DFT results

According to DFT (PBEsol), TiZnAl2 in P4/mmm has a line resistivity at 8 nm linewidth and 300 K (square cross-section) of 21.9 uOhm cm.
At the DFT (PBEsol) level, Li2PdIn in F-43m shows a line resistivity at 8 nm linewidth and 300 K (square cross-section) of 20.0 uOhm cm.
At the DFT (PBEsol) level, CsCl-type LuCd shows a line resistivity at 8 nm linewidth and 300 K (square cross-section) of 29.3 uOhm cm.
At the DFT (PBEsol) level, RhTe2 in C2/m shows a line resistivity at 8 nm linewidth and 300 K (square cross-section) of 60.4 uOhm cm.
According to DFT (PBEsol), LiCa2Pt2 in Immm has a line resistivity at 8 nm linewidth and 300 K (square cross-section) of 12.0 uOhm cm.
At the DFT (PBEsol) level, YbRu2P2 in I4/mmm shows a line resistivity at 8 nm linewidth and 300 K (square cross-section) of 17.2 uOhm cm.
According to DFT (PBEsol), NaGe in Cmcm has a line resistivity at 8 nm linewidth and 300 K (square cross-section) of 25.7 uOhm cm.
According to DFT (PBEsol), LaThB2N2 in Amm2 has a line resistivity at 8 nm linewidth and 300 K (square cross-section) of 15.7 uOhm cm.
According to DFT (PBEsol), CaPd2Zn3 in P6/mmm has a line resistivity at 8 nm linewidth and 300 K (square cross-section) of 14.0 uOhm cm.
At the DFT (PBEsol) level, FeB-type zirconium monogermanide shows a line resistivity at 8 nm linewidth and 300 K (square cross-section) of 65.9 uOhm cm.
According to DFT (PBEsol), Ca2TlN in Cmcm has a line resistivity at 8 nm linewidth and 300 K (square cross-section) of 56.0 uOhm cm.